We ran r2SCAN on the 17 O atoms (those within 4 Å of the defect) at an O vacancy holding two H (charge 0; as two H on metals; the missing O was bonded to 2 In and 2 Zn; nearest metals Zn at 1.8 Å, Zn at 2.0 Å, In at 2.2 Å, Ga at 3.4 Å and Ga at 3.5 Å) in amorphous phase of InGaZnO4 (270 K/ps quench) (remark: not checked against measurements; a learned potential made the glass; includes a lasting rearrangement of the glass) and found that its initial-state ⟨EB(defect) − EB(no defect)⟩ for the O 1s level of the same atoms is -0.14 eV.